Simulation summary

r2SCANh run on AlSc₂YN₄ (Cmmm), (010) in-plane biaxial strain of +1.2% finished: calculated smallest direct gap = 1.265 eV
DFT-PBEsol run on RaPbSO6 (P312) finished: calculated smallest direct gap = 1.407 eV
DFT-r2SCAN run on NbVO₅ (P4/nmm) finished: calculated smallest direct gap = 1.830 eV
HSE06+D3(BJ) run on ZrSn2S4Se2 (P3m1), at 4 GPa finished: calculated smallest direct gap = 1.648 eV
HISS+SOC run on Al₃GaAs₂Sb₂ (P3m1), [0001]–[112̄0] shear strain: +2.25% finished: calculated smallest direct gap = 0.516 eV, energy relative to the unstrained cell = 1.358 meV/atom, shear stress = 0.752 GPa
DFT-HSE06 run on GaAlIn₂SbAs₃ (Cm) finished: calculated smallest direct gap = 0.805 eV
DFT-HSE06 run on SrCO3 (R3m), +1% uniaxial strain along [1-100] finished: calculated smallest direct gap = 6.479 eV, energy relative to the unstrained cell = 0.463 meV/atom, uniaxial stress, positive in tension = 1.110 GPa
GW (G0W0@r2SCAN) run on O-form P₂O₅ finished: calculated smallest direct gap = 9.239 eV